HSE06 gives orthorhombic MoNb$_{2}$Ti (Cmm2, No. 35) (at the lattice parameters of Nb$_{2}$WMo) a density of states within about 0.2 eV of the Fermi energy of 0.966 states/eV per atom and a mean magnitude of the group velocity on the Fermi surface of 3.870 10⁵ m/s.
WC gives hexagonal TaZn$_{5}$ (P$\bar{6}$2m, No. 189) a density of states within about 0.2 eV of the Fermi energy of 0.524 states/eV per atom.
r2SCAN gives tetragonal GaRh$_{3}$ (I4/mmm, No. 139) a density of states within about 0.2 eV of the Fermi energy of 0.729 states/eV per atom, a mean magnitude of the group velocity on the Fermi surface of 2.374 10⁵ m/s, an unscreened plasma energy averaged over polarisation directions of 3.126 eV, a ħω_p,ab of 3.175 eV, a Drude ħω_p (c-axis component) of 3.025 eV and a ρ × λ (directional average) of 20.47 10⁻¹⁶ Ω m².
PBEsol predicts that tetragonal GaPPt$_{5}$ (P4/mmm, No. 123) (ε_[110] = -4.5%, uniaxial) has a density of states within about 0.2 eV of the Fermi energy of 0.208 states/eV per atom, an elastic strain energy of 37.65 meV/atom and a stress along the uniaxial loading direction (positive for tension) of -19.18 GPa.
PBEsol predicts that trigonal Al$_{2}$BaC$_{2}$ (P$\bar{3}$m1, No. 164) has a density of states within about 0.2 eV of the Fermi energy of 0.285 states/eV per atom, a Hill shear modulus of 83.43 GPa, an isotropic Young's modulus in the Voigt–Reuss–Hill (VRH) scheme of 200.2 GPa, a single-crystal elastic constant C11 of 219.5 GPa, a single-crystal elastic constant C12 of 51.72 GPa and a single-crystal elastic constant C13 of 49.99 GPa.
SG4 predicts that BaCuAlSi2 (I-4m2) (+1.6% uniaxial strain along [001], other dimensions held) has a density of states within about 0.2 eV of the Fermi energy of 0.263 states/eV per atom, an elastic strain energy of 2.032 meV/atom and a stress along the uniaxial loading direction (positive for tension) of 2.079 GPa.
optB88-vdW gives monoclinic CsI$_{6}$V (C2/m, No. 12) a density of states within about 0.2 eV of the Fermi energy of 0.866 states/eV per atom, a near-E$_{F}$ spin polarization of 54.94 % and a largest on-site spin moment of 1.263 μB.
LDA predicts that rhombohedral S$_{3}$Se$_{2}$TeTi$_{3}$ (R3, No. 146) (ε_[0001] = +3.6%, uniaxial) has a density of states within about 0.2 eV of the Fermi energy of 0.354 states/eV per atom, an elastic strain energy of 3.236 meV/atom and a stress along the uniaxial loading direction (positive for tension) of 1.262 GPa.
r2SCAN+SOC predicts that hexagonal Hf$_{3}$La (P$\bar{6}$m2, No. 187) has a density of states within about 0.2 eV of the Fermi energy of 0.958 states/eV per atom and a mean magnitude of the group velocity on the Fermi surface of 2.718 10⁵ m/s.
HSE06 predicts that orthorhombic MoTa$_{3}$W$_{4}$ (Pmm2, No. 25) has a density of states within about 0.2 eV of the Fermi energy of 0.640 states/eV per atom.
AM05+SOC gives cubic BaCa$_{2}$Mg (Fm$\bar{3}$m, No. 225) a density of states within about 0.2 eV of the Fermi energy of 0.794 states/eV per atom.
PBEsol predicts that cubic CaF$_{6}$NaRb$_{2}$ (Fm$\bar{3}$m, No. 225) (at p = 6 GPa) (remark: doubtful: a missing or small moment may come from starting with too little spin, or none) has a density of states within about 0.2 eV of the Fermi energy of 1.836 states/eV per atom.
HSE06 predicts that hexagonal GeWZr (P$\bar{6}$2m, No. 189) has a density of states within about 0.2 eV of the Fermi energy of 0.790 states/eV per atom.
LDA predicts that tetragonal Ag$_{4}$Mg$_{2}$Sr (I4/mmm, No. 139) (remark: doubtful) has a density of states within about 0.2 eV of the Fermi energy of 0.330 states/eV per atom.
MS-PBEl predicts that trigonal AuSbSn (P3m1, No. 156) (at p = 3 GPa) has a density of states within about 0.2 eV of the Fermi energy of 0.405 states/eV per atom and a mean magnitude of the group velocity on the Fermi surface of 11.89 10⁵ m/s.
WC predicts that Ga2NSb (Pmc21) (at 8 GPa) has a density of states within about 0.2 eV of the Fermi energy of 0.190 states/eV per atom.